Calculated properties

SiGeBi₂Te₆ [P31m, No. 157] was studied in MACE-MPA-0+D3(BJ) (machine-learned potential), where its Voigt–Reuss–Hill shear modulus equals 15.57 GPa, its Hill-averaged Young's modulus equals 39.66 GPa, its ω_max(Γ) of the simulation cell equals 363.0 cm^-1, its formation energy referenced to the P-31m phases of SiBiTe₃ and GeBiTe₃ equals 1.821 meV/atom and its Poisson's ratio (Hill) equals 0.273.
Within SevenNet-l3i5 (machine-learned potential), Cd4SSeTe2 [Amm2] is found to have a Voigt–Reuss–Hill shear modulus of 12.78 GPa, a Hill-averaged Young's modulus of 34.61 GPa, a Poisson's ratio (Hill) of 0.354, a longitudinal wave velocity of the polycrystalline aggregate of 3.267 km s⁻¹, a transverse elastic wave velocity in the polycrystal of 1.553 km s⁻¹ and an elastic-constant Debye temperature T_D of 163.9 K.
MgGa5 [C2/m] was studied in MACE-MPA-0 (machine-learned potential), where its Voigt–Reuss–Hill shear modulus equals 6.33 GPa, its Hill-averaged Young's modulus equals 18.15 GPa, its Poisson's ratio (Hill) equals 0.435, its longitudinal wave velocity of the polycrystalline aggregate equals 3.157 km s⁻¹, its transverse elastic wave velocity in the polycrystal equals 1.074 km s⁻¹ and its elastic-constant Debye temperature T_D equals 136.7 K.
GaSn2Sb [I-42d] was studied in MACE-MPA-0 (machine-learned potential), where its Voigt–Reuss–Hill shear modulus equals 11.39 GPa, its Hill-averaged Young's modulus equals 31.41 GPa, its elastic tensor component C11 equals 52.37 GPa, its elastic tensor component C12 equals 37.80 GPa, its elastic tensor component C13 equals 37.64 GPa and its elastic tensor component C33 equals 57.15 GPa.
ReK₂RbO₄ [I-4, No. 82] was studied in DFT-r2SCAN, where its Voigt–Reuss–Hill shear modulus equals 15.41 GPa, its Hill-averaged Young's modulus equals 40.26 GPa, its elastic tensor component C11 equals 84.65 GPa, its elastic tensor component C12 equals 29.98 GPa, its elastic tensor component C13 equals 24.09 GPa and its elastic tensor component C33 equals 30.98 GPa.
Ni₂CoRu [R-3m, No. 166] was studied in PET-OMat-S (machine-learned potential), where its Voigt–Reuss–Hill shear modulus equals 103.7 GPa, its Hill-averaged Young's modulus equals 268.0 GPa, its elastic tensor component C11 equals 387.8 GPa, its elastic tensor component C12 equals 159.0 GPa, its elastic tensor component C13 equals 116.0 GPa and its elastic tensor component C33 equals 382.4 GPa.
ZnAg₂AsSe₂S₂ [C2, No. 5] was studied in PET-MAD-S 1.6 (machine-learned potential), where its Voigt–Reuss–Hill shear modulus equals 8.82 GPa, its Hill-averaged Young's modulus equals 25.06 GPa, its ω_max(Γ) of the simulation cell equals 285.0 cm^-1, its formation energy referenced to the I-4 phases of Ag₂ZnAsS₄ and Ag₂ZnAsSe₄ equals 3.860 meV/atom, its Poisson's ratio (Hill) equals 0.421 and its longitudinal wave velocity of the polycrystalline aggregate equals 3.587 km s⁻¹.
Within SevenNet-l3i5+D3(BJ) (machine-learned potential), Zn₄MgCdTe₆ [Cm, No. 8] is found to have a Voigt–Reuss–Hill shear modulus of 14.69 GPa, a Hill-averaged Young's modulus of 39.81 GPa, an ω_max(Γ) of the simulation cell of 266.7 cm^-1, a formation energy referenced to the Cm phases of CdZn₅Te₆ and CdMg₅Te₆ of 7.414 meV/atom, a Poisson's ratio (Hill) of 0.355 and a longitudinal wave velocity of the polycrystalline aggregate of 3.501 km s⁻¹.